Computed values

[PBEsol + Landauer transport] Ta_Al at the (211) twin boundary in θ-CuAl2, solute coverage 2.71 atoms/nm² (remark: the same calculation in r2SCAN missed its lab check on pure metals' clean boundaries; may include another fault beside the boundary; the solute changed the boundary's structure; may not be converged): increase in resistance-area product over the clean boundary = 0.291 fΩ m², areal resistance = 1.16 fΩ m², mean probability of electron backscattering at the interface = 53.3 %, Landauer conductance per unit area = 0.4606 ×10¹⁵ S/m²
[PBEsol+SOC + Landauer transport] Ti-doped Σ9 (221)[1-10] symmetric tilt grain boundary in fcc Ir, sitting substitutionally on Ir positions, solute excess counted as 1.13 solute atoms per nm² (remark: the same calculation in r2SCAN missed its lab check on pure metals' clean boundaries; may not be converged): increase in resistance-area product over the clean boundary = 0.072 fΩ m², areal resistance = 0.743 fΩ m², mean probability of electron backscattering at the interface = 58.2 %, Landauer conductance per unit area = 0.7829 ×10¹⁵ S/m²
[LAK + Landauer transport] interstitial F at the asymmetric 52.2° grain boundary (3 -4 0)/(2 -11 10) (Σ75) in bcc Mo, site ranked 92 of 129 from the most stable by a learned potential, 0.67 solute atoms per nm² (remark: the same calculation in r2SCAN missed its lab check on pure metals' clean boundaries): increase in resistance-area product over the clean boundary = 0.086 fΩ m², areal resistance = 1.08 fΩ m², mean probability of electron backscattering into the (3 -4 0) grain for incidence from that grain = 55.6 %, mean probability of electron backscattering into the (2 -11 10) grain for incidence from that grain = 54.9 %, Landauer conductance per unit area = 0.5089 ×10¹⁵ S/m²
[r²SCAN + Landauer transport] Mg-doped Σ9 (114)[1-10] symmetric tilt grain boundary in fcc Cu, sitting substitutionally on Cu positions, solute excess counted as 0.92 solute atoms per nm² (remark: this method missed its lab check on pure metals' clean boundaries; a lower structure may exist; may not be converged): increase in resistance-area product over the clean boundary = 0.007 fΩ m², areal resistance = 0.125 fΩ m², mean probability of electron backscattering at the interface = 12.4 %, Landauer conductance per unit area = 0.9924 ×10¹⁵ S/m²
[LAK + Landauer transport] Mg substituting for Al at the Σ3 (111)[1-10] symmetric tilt grain boundary in CsCl-type NiAl, solute coverage 7.04 atoms/nm² (remark: the same calculation in r2SCAN missed its lab check on pure metals' clean boundaries; may not be converged): increase in resistance-area product over the clean boundary = 0.751 fΩ m², areal resistance = 1.47 fΩ m², mean probability of electron backscattering at the interface = 61.3 %, Landauer conductance per unit area = 0.4173 ×10¹⁵ S/m²
[LAK + Landauer transport] Mg at the Σ9 (114)[1-10] symmetric tilt grain boundary in bcc W, substituting for W, 4.69 solute atoms per nm² (remark: the same calculation in r2SCAN missed its lab check on pure metals' clean boundaries; may not be converged): increase in resistance-area product over the clean boundary = 0.19 fΩ m², areal resistance = 1.74 fΩ m², mean probability of electron backscattering at the interface = 57.0 %, Landauer conductance per unit area = 0.3283 ×10¹⁵ S/m²
[PBEsol + Landauer transport] hcp Ru (11-24)[1-100] symmetrical tilt grain boundary containing Mn, sitting substitutionally on Ru positions, solute excess counted as 1.55 solute atoms per nm² (remark: the same calculation in r2SCAN missed its lab check on pure metals' clean boundaries; what a magnetic solute adds depends strongly on the functional; may not be converged): increase in resistance-area product over the clean boundary = -0.034 fΩ m², areal resistance = 0.707 fΩ m², mean probability of electron backscattering at the interface = 55.4 %, Landauer conductance per unit area = 0.7829 ×10¹⁵ S/m²
[r²SCAN + Landauer transport] zinc at the symmetric [1-10] tilt boundary Σ3 (112) of fcc rhodium, sitting substitutionally on Rh positions, solute excess counted as 2.83 solute atoms per nm² (remark: this method missed its lab check on pure metals' clean boundaries; may not be converged): increase in resistance-area product over the clean boundary = 0.114 fΩ m², areal resistance = 0.482 fΩ m², mean probability of electron backscattering at the interface = 52.6 %, Landauer conductance per unit area = 1.093 ×10¹⁵ S/m²
[PBEsol + Landauer transport] Ti substituting for Ru at the Σ9 (221)[1-10] symmetric tilt grain boundary in CsCl-type RuAl, 1.25 solute atoms per nm² (remark: the same calculation in r2SCAN missed its lab check on pure metals' clean boundaries; may not be converged): increase in resistance-area product over the clean boundary = 0.24 fΩ m², areal resistance = 1.06 fΩ m², mean probability of electron backscattering at the interface = 59.3 %, Landauer conductance per unit area = 0.5601 ×10¹⁵ S/m²
[LAK + Landauer transport] W at the Co site of the Σ3 (112) symmetric tilt grain boundary about [1-10] in fluorite CoSi2, solute coverage 0.96 atoms/nm² (remark: the same calculation in r2SCAN missed its lab check on pure metals' clean boundaries; may not be converged): increase in resistance-area product over the clean boundary = 0.41 fΩ m², areal resistance = 2.21 fΩ m², mean probability of electron backscattering at the interface = 64.1 %, Landauer conductance per unit area = 0.2898 ×10¹⁵ S/m²
[PBEsol + Landauer transport] substitutional Cu (Si site) at the (101) twin boundary of NiSi in the MnP structure, solute coverage 0.99 atoms/nm² (remark: the same calculation in r2SCAN missed its lab check on pure metals' clean boundaries; a lower structure may exist; may not be converged): increase in resistance-area product over the clean boundary = 0.35 fΩ m², areal resistance = 1.95 fΩ m², mean probability of electron backscattering at the interface = 55.3 %, Landauer conductance per unit area = 0.2828 ×10¹⁵ S/m²
[r²SCAN + Landauer transport] S on Si sites of the (101) twin boundary in the C54 polymorph of TiSi2, 1.24 solute atoms nm⁻², cell setting with a shortest and c longest (remark: this method missed its lab check on pure metals' clean boundaries; the solute hardly binds there; the solute's site lies off the boundary plane; may not be converged): increase in resistance-area product over the clean boundary = 0.228 fΩ m², areal resistance = 1.21 fΩ m², mean probability of electron backscattering at the interface = 43.8 %, Landauer conductance per unit area = 0.3618 ×10¹⁵ S/m²